{"compound": "Hf2MnCo3", "space_group": "P63/mmc", "system": "Zr_Hf, substitution level 1/12", "method": "MACE-MPA-0 (machine-learned potential)", "remark": "not the ground state", "substitution energy [eV]": 0.22}
{"compound": "AgZn2GaSe4", "space_group": "Pm", "system": "Co_Ga, substitution level 1/4", "method": "MACE-MPA-0+D3(BJ) (machine-learned potential)", "substitution energy [eV]": 1.46}
{"compound": "SiO2", "space_group": "C2/c", "system": "Cu substituting for Si (site 1 of 2), 1 in 12", "method": "PBEsol", "substitution energy [eV]": 10.57}
{"compound": "NbMoSn2S8", "space_group": "Pmm2", "system": "Ga substituting for Sn (site 2 of 2), 1 in 4", "method": "r²SCAN+SOC", "remark": "doubtful: it includes the strain energy of another functional's geometry", "substitution energy [eV]": 0.35}
{"compound": "hafnium disilicide", "space_group": "C2/c", "system": "Pd_Si (next to 4 Hf and 4 Si), substitution level 1/20", "method": "PBEsol", "substitution energy [eV]": -0.43}
{"compound": "La6Rh2CoPt", "space_group": "R3", "system": "Pd_Rh (next to 1 Co and 6 La), substitution level 1/8", "method": "r2SCAN", "substitution energy [eV]": 0.16}
{"compound": "BaTiO3", "space_group": "C2221", "system": "Mg substituting for Ba (site 1 of 2), 1 in 6", "method": "PBEsol", "substitution energy [eV]": 2.35}
{"compound": "LaAt3", "system": "Se substituting for At (2-fold site) in a sheet, 1 in 24", "method": "r2SCAN", "substitution energy [eV]": 1.47}
{"compound": "CaCuAs", "space_group": "P63/mmc", "system": "Te substituting for As, 1 in 8", "method": "r²SCAN+D3(BJ)-ATM", "substitution energy [eV]": 0.88}
{"compound": "MnFe4B2P", "space_group": "Fmmm", "system": "Ni_Mn, substitution level 1/4", "method": "HSE06", "remark": "doubtful: it includes the strain energy of another functional's geometry", "substitution energy [eV]": -0.23}
{"compound": "Ca2RhPdSn4", "space_group": "Amm2", "system": "Mn substituting for Rh, 1 in 4", "method": "r2SCAN", "remark": "doubtful", "substitution energy [eV]": 1.44}
{"compound": "Zr2TiS3Se3", "system": "Ta_Zr (next to 3 S and 3 Se) in a sheet, substitution level 1/6", "method": "PBEsol", "substitution energy [eV]": 1.47}
{"compound": "Ti4W4C5", "space_group": "R3m", "system": "B_C (site 2 of 3), substitution level 1/10", "method": "HSE06", "substitution energy [eV]": 0.28}
{"compound": "face-centered cubic rhodium", "system": "Si_Rh, substitution level 1/27", "method": "HSE06", "substitution energy [eV]": -1.94}
{"compound": "titanium dioxide(B)", "system": "Zr_Ti (6-fold site), substitution level 1/12", "method": "PBEsol", "substitution energy [eV]": -0.73}
{"compound": "Sc2InGaN4", "space_group": "Pmmm", "system": "As_N (next to 2 Ga and 4 Sc), substitution level 1/16", "method": "rev-vdW-DF2", "remark": "doubtful: it includes the strain energy of another functional's geometry", "substitution energy [eV]": 4.28}